At the harmonic transition-state theory on rev-vdW-DF2 level, the dissociation of adsorbed RuO2 into adsorbed RuO and O on CO-precovered Ru(0001) (3.9 CO per nm²) (1.02 nm² of surface per periodic cell) (remark: this method missed its lab check on clean surfaces' barriers) shows a log10(k_f/s⁻¹) at 200 °C of 7.3, a log10(k_f/s⁻¹) at 300 °C of 8.2, a log10(k_f/s⁻¹) at 400 °C of 8.9 and a log10 of the reverse rate constant in s⁻¹ at 300 °C, per site at unit coverages of 4.0.
According to harmonic transition-state theory on optB88-vdW//rev-vdW-DF2, the surface reaction MoO2F2(ads) + AlH2(ads) → AlH2F(ads) + MoO2F(ads) on Mo(110) (remark: the same calculation in rev-vdW-DF2 missed its lab check on barriers; a lower path, on which other bonds change too, may exist) has a log10(k_f/s⁻¹) at 200 °C, per site at unit coverages of 7.3, a log10(k_f/s⁻¹) at 300 °C, per site at unit coverages of 8.1, a log10(k_f/s⁻¹) at 400 °C, per site at unit coverages of 8.8 and a log10 of the reverse rate constant in s⁻¹ at 300 °C, per site at unit coverages of -1.3.